Computed values

compound, space group, method, result
orthorhombic Rb₃TlTe₂, "Ibam, no. 72", r²SCAN+rVV10, NN Tl–Te separation 3.45 Å; NN Rb–Te separation 3.54 Å
orthorhombic CuAu₆Al, "Cmmm, no. 65", r2SCAN meta-GGA, NN Cu–Au separation 2.62 Å; NN Au–Al separation 2.63 Å